Q: What does r2SCAN+rVV10 give for amorphous Ti-doped HfO2 (14 cation % Ti) (remark: a learned potential made the glass)?
A: The density is 8.90 g/cm³.

Q: What does r2SCAN+rVV10 give for amorphous aluminum titanium zirconium lanthanum oxide (Al0.29Ti0.27Zr0.25La0.19O1.76) (remark: a learned potential made the glass; this method failed its lab check; its conductivities tend to be low)?
A: The Allen-Feldman thermal conductivity (100 K) is 0.433 W/(m K), the Allen-Feldman thermal conductivity (150 K) is 0.626 W/(m K), the Allen-Feldman thermal conductivity (200 K) is 0.770 W/(m K), the Allen-Feldman thermal conductivity (250 K) is 0.875 W/(m K), the Allen-Feldman thermal conductivity (400 K) is 1.05 W/(m K) and the Allen-Feldman thermal conductivity (500 K) is 1.10 W/(m K).

Task: estimate the DFT-HSE06 result for Tl on Hf's site in amorphous HfO2 (remark: this method missed its lab check; a learned potential made the glass).
Answer: standard deviation over sites of the vertical level above valence band (charge -1 to -2) 0.23 eV, standard deviation over sites of the vertical level above valence band (charge -2 to -1) 0.60 eV, standard deviation over sites of the vertical level above valence band (charge -2 to -3) 0.55 eV and standard deviation over sites of the vertical level above valence band (charge -3 to -2) 0.57 eV

Task: estimate the r2SCAN+rVV10 result for a-SiSrON (26.2 at.% Si, 16.1 at.% Sr, 36.4 at.% O and 21.4 at.% N) (remark: a learned potential made the glass; this method failed its lab check; its conductivities tend to be low).
Answer: Allen-Feldman thermal conductivity at 300 K 0.686 W/(m K) and thermal diffusivity at 300 K 0.352 mm²/s